Calculated properties

- tetragonal Ti$_{2}$V$_{2}$Mn (I4/mmm): PBEsol (remark: without LO-TO splitting) highest Γ-point phonon frequency 303 cm-1
- MgNi6Ga8 (R-3): r2SCAN+rVV10 E$_{f}$ -0.40 eV atom⁻¹